First-principles data

Au5Al3 (#65) | vdW-DF-C09 | computed band gap 0.00 eV
Ge2S3Te, sheet, -1.6% biaxial strain in its plane | WC | density of states within about 0.2 eV of the Fermi level 0.255 states/eV per atom
AlIn3Se4 (#1), 50% unlike-species pairs, P1 ordering | HSE06+D3 | computed band gap 1.61 eV
Ca5MgSe6 (#189) | GGA-PBEsol | formation energy -1.76 eV per atom